Within DFT (r2SCAN), Sn5Ge4Si (Imm2) (at 4 GPa) is found to have a density of states within about 0.2 eV of the Fermi level of 0.040 states/eV per atom.

AgPdPtZn (I4/mmm, No. 139) was studied in N12, where its density of states within about 0.2 eV of the Fermi level equals 0.310 states/eV per atom.

Within DFT-LDA, NbTaTi (I4mm, No. 107) is found to have a density of states within about 0.2 eV of the Fermi level of 1.762 states/eV per atom, a mean Fermi velocity of 3.339 10⁵ m/s, a Drude plasma energy (mean over directions) of 6.520 eV, a Drude plasma energy (in the basal plane) of 7.035 eV, a Drude plasma energy (along c) of 5.342 eV and a resistivity times mean free path, ρλ (mean over directions) of 4.730 10⁻¹⁶ Ω m².

Within DFT (PBEsol), MoZr2Se3Te3 (Cm) (remark: not the ground state) is found to have a density of states within about 0.2 eV of the Fermi level of 0.589 states/eV per atom, a spin polarisation near the Fermi level of 34.29 % and a largest spin moment on one atom of 1.226 μB.

Within DFT-LDA, AuGe2InO6 (R3, No. 146) is found to have a density of states within about 0.2 eV of the Fermi level of 0.294 states/eV per atom.

Within TPSS, B2 ZrCo (Pm-3m) (remark: not the ground state) is found to have a density of states within about 0.2 eV of the Fermi level of 0.682 states/eV per atom, a mean Fermi velocity of 4.773 10⁵ m/s, a spin polarisation near the Fermi level of 61.13 % and a largest spin moment on one atom of 1.255 μB.

Al2HfN2 (R-3m) was studied in HSE06+D3(BJ), where its density of states within about 0.2 eV of the Fermi level equals 0.271 states/eV per atom, its shear modulus (Hill average) equals 124.2 GPa, its Young's modulus (Hill average) equals 309.6 GPa, its elastic constant C11 equals 437.4 GPa, its elastic constant C12 equals 95.36 GPa and its elastic constant C13 equals 128.5 GPa.

Within rev-vdW-DF2, Ti3Cu (I4/mmm) is found to have a density of states within about 0.2 eV of the Fermi level of 1.455 states/eV per atom and a mean Fermi velocity of 1.851 10⁵ m/s.

Within optB86b-vdW, W3VCN (Imm2) (-1.5% biaxial strain in the (010) plane) is found to have a density of states within about 0.2 eV of the Fermi level of 0.401 states/eV per atom.

GaNbNi2 (Fm-3m, No. 225) (at the lattice parameters of VNi2Ga) was studied in N12, where its density of states within about 0.2 eV of the Fermi level equals 0.513 states/eV per atom, its mean Fermi velocity equals 3.437 10⁵ m/s and its largest spin moment on one atom equals 0.000 μB.

Within DFT (PBEsol), C4Ge3Si (R3m, No. 160) is found to have a density of states within about 0.2 eV of the Fermi level of 0.201 states/eV per atom.

Within LAK, Pd2PtSn (P4/mmm) is found to have a density of states within about 0.2 eV of the Fermi level of 0.268 states/eV per atom and a mean Fermi velocity of 2.579 10⁵ m/s.

AgCu4Ti (F-43m, No. 216) was studied in DFT-LDA, where its density of states within about 0.2 eV of the Fermi level equals 0.695 states/eV per atom.

Within DFT (r2SCAN), Ca2AuPd (Fm-3m) is found to have a density of states within about 0.2 eV of the Fermi level of 0.461 states/eV per atom.

Within DFT (PBEsol), Ba3Sr (P4/mmm) (remark: doubtful: the average over energy may be far from the value at the Fermi level itself, and can even change the other way) is found to have a density of states within about 0.2 eV of the Fermi level of 1.240 states/eV per atom.

AsC2SiTi4 (P-6m2, No. 187) was studied in r2SCAN+SOC, where its density of states within about 0.2 eV of the Fermi level equals 0.395 states/eV per atom.